Calculated properties

| formula | symmetry | functional | calculated band gap [eV] |
|---|---|---|---|
| monoclinic Na2PbOsO6 | #12 | DFT-HSE06 | 0.47 |
| KS2F9 | P-1 | DFT-HSE06 | 5.57 |
| monoclinic C8H14 | #14 | DFT-HSE06 | 5.84 |
| rhombohedral CsTlAg2Br6 | #146 | DFT-HSE06 | 1.07 |
| monoclinic RbKSiSe3 | #12 | r²SCAN+rVV10 | 2.25 |
| MgZrSb2 | Imm2 | DFT-HSE06 | 0.00 |
| Y4Mg5Ag | C2/m | DFT-r2SCAN | 0.00 |
| monoclinic Tl3Mn2VSe6 | #12 | DFT-HSE06 | 0.00 |